Simulation summary

According to RPBE//rev-vdW-DF2, N2 on ruthenium(0001) with a Me-amd precoverage of 3.1 per nm² (1.59 nm² cell, Me-amd: N,N'-dimethylacetamidinate) (remark: the same calculation in rev-vdW-DF2 missed its lab check on clean surfaces; the clean surface's cell may differ in width) has a shift in adsorption energy vs. the clean surface (positive if weaker) of 0.44 eV.
At the optB88-vdW//rev-vdW-DF2 level, CH2CH2OH on (111)-oriented rhodium with a preadsorbed MeCp density of 1.9 × 10¹⁴ cm⁻² (1.57 nm² of surface per periodic cell) (remark: the same calculation in rev-vdW-DF2 missed its lab check on clean surfaces; the clean surface's cell may differ in width) shows a shift in adsorption energy vs. the clean surface (positive if weaker) of 0.10 eV.
According to optB88-vdW//rev-vdW-DF2, atomic N on acac-precovered Ir(111) (3.1 acac/nm²) (1.61 nm² cell, acac: acetylacetonate) (remark: the same calculation in rev-vdW-DF2 missed its lab check on clean surfaces; the layer rearranges into a lower form than its reference; the search may have missed a lower arrangement of the layer; the clean surface's cell may differ in width) has a shift in adsorption energy vs. the clean surface (positive if weaker) of 0.24 eV.